crystal & symmetry & case & experiment & method & calculated energy gap [eV] \\
\hline
Bi$_{2}$O$_{2}$S(001) surface & Pnnm & 7.6 Å thick film & - & HISS & 2.8 \\
alpha-Ti(10$\bar{1}$1) surface & P6$_{3}$/mmc & 19.8 Å thick film & bulk Ti (P63/mmc): band gap 0 eV (a metal, no gap) & HISS & 0.0 \\
Be$_{6}$NiZn(11$\bar{2}$0) surface & R$\bar{3}$m & 9.2 Å thick film & - & HSE06 & 0.0 \\
Cd$_{4}$ZnSe$_{3}$S$_{2}$ & C2 & - & - & HSE06 & 1.8 \\
Sr$_{2}$MgS$_{3}$ & P$\bar{3}$m1 & - & - & HISS & 3.9 \\
Mn$_{2}$Fe$_{2}$CoPd$_{2}$Ni & Fmmm & - & - & HISS & 0.0 \\
Hf$_{2}$S(11$\bar{2}$0) surface & P$\bar{3}$m1 & 6.8 Å thick film & - & HISS+SOC & 0.0 \\
CrB-type NiB(001) surface & - & 5.9 Å thick film & bulk NiB (Cmcm): band gap 0 eV (metallic, no gap) & r²SCAN & 0.0 \\
KNaSr$_{2}$Br$_{6}$ & R3 & - & - & DD-r2SCANH & 7.4 \\
USb & Fm$\bar{3}$m & - & band gap 0 eV (NaCl type, metallic, no gap) & HSE06 & 0.0 \\
AlCu & - & thin film exposing the (010) face, with a thickness of about 8 Å, orientation given in the ordered crystal's own axes & - & HISS & 0.0 \\
Mo3S2Se4 & Cm & sheet, 1 layer & - & LDA & 1.5 \\
Mn$_{2}$CuAs$_{2}$O$_{8}$(001) surface & P$\bar{1}$ & 6.2 Å thick film & - & r²SCAN & 0.5 \\
Hf$_{4}$Ta$_{4}$Mn$_{3}$Ru$_{5}$ & P$\bar{4}$3m & - & - & HSE06 & 0.0 \\
La2NSeF & C2/m & (110) surface, 11.4 Å film & - & HISS & 3.3 \\
Cu2ZnAl2 & Pmmn & (100) surface, 4.1 Å film & - & r²SCAN & 0.0 \\